DFT results

Y6Ge2C (space group P21/c) | r2SCAN meta-GGA | volume 25 Å³/atom
CsPb (space group I41/acd) | HSE06 hybrid DFT | calculated band gap E_g 0.9 eV
Rb3U2O7 (space group Cmcm) | r2SCAN+U shifted to the HSE06 gap | refractive index n_a at 589 nm 1.98 | RI at 589 nm (along b) 2.00 | refractive index along the c axis at 589 nm 1.98
SrInSn (space group P-6m2) | r2SCAN meta-GGA | plasma frequency 4.48 eV | r.m.s. Fermi speed 8.01 ×10⁵ m/s | resistivity–mean free path product (ρλ) 20.4 ×10⁻¹⁶ Ω m² | smallest principal plasma frequency 3.07 eV | maximum plasma frequency 5.04 eV | ρλ product along the best axis 16.6 ×10⁻¹⁶ Ω m²
ScMn6As4 (space group P-6m2) | r2SCAN meta-GGA | mean net atomic charge of Sc from Bader analysis 1.60 e | mean net atomic charge of Mn from Bader analysis 0.65 e | mean net atomic charge of As from Bader analysis -1.38 e
Ge2SiAs3 (space group C2/m) | r2SCAN+rVV10 | heat of formation -0.1 eV atom⁻¹
AgBS2O8 (space group P4/ncc) | r2SCAN meta-GGA | hydrostatic pressure coefficient of the energy gap 27.5 meV/GPa | calculated bandgap volume deformation potential α_V -1.07 eV | calculated logarithmic volume derivative of the minimum direct bandgap -1.20 eV | bulk modulus under hydrostatic loading 38.8 GPa
La4Cd3In (space group R-3m) | r2SCAN meta-GGA | plasma frequency 3.12 eV | r.m.s. Fermi speed 3.44 ×10⁵ m/s | resistivity–mean free path product (ρλ) 20.4 ×10⁻¹⁶ Ω m² | smallest principal plasma frequency 3.06 eV | maximum plasma frequency 3.23 eV | ρλ product along the best axis 19.0 ×10⁻¹⁶ Ω m²
Sr2MnPt3Si4 (space group P-4m2) | r2SCAN meta-GGA | resistivity–mean free path product along the worst axis 70.3 ×10⁻¹⁶ Ω m² | transport spin polarization 11 %
Ti3Co (space group Cmcm) | r2SCAN meta-GGA | heat of formation -0.1 eV atom⁻¹
KFe4(PO4)3 (space group P21/c) | r2SCAN+U | energy above the ground-state hull 3 meV per atom | volumetric mass density 3.56 g/cm3
orthorhombic GeS2 (space group Fdd2) | r2SCAN+rVV10 shifted to the HSE06 gap | RI (long-wavelength limit) 2.26 | clamped-ion dielectric permittivity ε(∞) 5.10 | refractive index at 589 nm 2.36 | optical birefringence (λ → ∞) 0.052 | optical birefringence at 589 nm 0.065 | Abbe number 17; vs measured: refractive index = 2.25 (orthorhombic, single crystal, least principal value, yellow light)
Pd3Sn2Sb (space group Cmcm) | r2SCAN meta-GGA (remark: metallic, and in good metals electrons carry most of the heat) | Pugh's ratio B/G 3.75 | longitudinal sound velocity v_L 4.14 km/s | transverse sound velocity 1.84 km/s | mean sound velocity v_m 2.07 km/s | Debye temperature 227 K | minimal lattice thermal conductivity (k_min) 0.59 W/m-K
Sc5Rh4Pt (space group P4/mmm) | r2SCAN meta-GGA | Sc 3d partial density of states at the Fermi level per eV per Sc atom 0.30 | Rh 4d partial density of states at the Fermi level per eV per Rh atom 0.36 | Pt 5d partial density of states at the Fermi level per eV per Pt atom 0.20
ordered BeI1.5Cl0.5 (space group Cm) | r2SCAN+rVV10 | hole effective mass at 4 degrees from the crystallographic a direction 2.1 m0 | hole effective mass along b 2.3 m0 | effective mass of holes at 4° to the ab-plane normal 4.1 m0
Tl4Sc3PaTe8 (space group R-3m) | r2SCAN+rVV10 | zz component of the Sc electric-field-gradient tensor in its principal axis system -0.77 ×10²¹ V/m² | Sc quadrupolar asymmetry parameter η_Q 0.64 | Sc quadrupolar coupling magnitude 4.11 MHz | position of the highest-frequency peak in the scandium NQR spectrum 0.843 MHz